First-principles data

trigonal Ti2Sn3S4Se6 in P3m1 (in the Hf2Sn3S4Se6 lattice) was studied in HSE06+D3(BJ), where its calculated energy band gap equals 0.64 eV. trigonal LaNiO6Br in P312 was studied in DFT-PBEsol (remark: not the ground state; doubtful: two programs disagree under PBEsol), where its G_VRH equals 50.93 GPa, its Hill Young's modulus E_H equals 135.9 GPa, its c11 equals 231.0 GPa, its c12 equals 121.9 GPa, its c13 equals 90.46 GPa and its maximum atom-resolved spin moment equals 1.506 Bohr magnetons. Within hybrid DFT (HSE06), monoclinic Sc3Au2Zn4 in C2/m is found to have a calculated energy band gap of 0.00 eV. CoIrNi4Zn2C2 in I4/mmm was studied in hybrid DFT (HSE06), where its calculated energy band gap equals 0.00 eV. Within PET-OMat-S (machine-learned potential), Co2Se3 in P21/m (+0.5% uniaxial strain along [001]) is found to have a mean atomic volume of 17.4 Å3/atom. Within hybrid DFT (HSE06), rhombohedral Y3ScO6 in R-3 (+2.25% equibiaxial strain in (10-10)) is found to have a c-axis length of 11.20 Å, a mass per unit volume of 4.692 g/cm3, a nearest-neighbor distance averaged over all atoms of 2.169 Å, a shortest O–X distance (X in the first shell) of 2.118 Å, a longest O bond length in the first coordination shell of 2.390 Å and an ε_⊥ (normal to the (10-10) plane) of -1.687 %. scheelite LuNbO4 was studied in DFT (r2SCAN) (remark: doubtful), where its electron effective mass m* equals 2.30 m_0. Within DFT-PBEsol, tetragonal Mo4CrSi3 in I4/mcm (+1% biaxial strain parallel to (100), zero out-of-plane strain) is found to have a density of electronic states g(E) within roughly 0.4 eV on either side of the Fermi level of 0.722 states/eV per atom, an E(ε) − E(0) of 4.838 meV/atom and an average in-plane normal stress (+ tensile, − compressive) of 5.635 GPa. orthorhombic Au4In3Sb in Cmmm was studied in SCAN+rVV10, where its density of electronic states g(E) within roughly 0.2 eV on either side of the Fermi level equals 0.385 states/eV per atom. Cd5SnS5Te in P3m1 was studied in DFT-PBEsol, where its mass per unit volume equals 6.121 g/cm3, its nearest-neighbor distance averaged over all atoms equals 2.764 Å, its lattice constant a equals 3.918 Å, its c-axis length equals 19.77 Å and its average first-shell bond length around the Cd site equals 2.747 Å. hexagonal NbTe in P6_3/mmc was studied in AM05, where its density of electronic states g(E) within roughly 0.4 eV on either side of the Fermi level equals 0.707 states/eV per atom. orthorhombic Hg5BeSe5Te in Pmm2 was studied in DFT (r2SCAN), where its mass per unit volume equals 7.497 g/cm3, its nearest-neighbor distance averaged over all atoms equals 2.608 Å, its lattice constant a equals 4.244 Å, its lattice parameter b equals 4.282 Å, its c-axis length equals 18.70 Å and its average distance from the Be site to its 4 nearest neighbors equals 2.438 Å.